DFT results

At the r2SCAN+rVV10 level, Ge2Sn3ZnO6 (P4mm) shows a lattice constant a of 3.738 Å, a c of 13.45 Å, a density of 5.854 g/cm3 and a mean nearest-neighbour (NN) spacing of 2.090 Å.
According to HSE06+D3, C2H6N4Se2 (P2_1/c) (at 1.5 GPa) has a theoretical energy gap of 2.04 eV.